DFT results

SCAN gives NaLiCdSiO4 (Pmm2) (remark: doubtful: it includes the strain energy of another functional's geometry) an energy of mixing ΔE_mix (reference states: Li2CdSiO4 and Na2CdSiO4, both in space group Pmm2) of 15.40 meV atom⁻¹.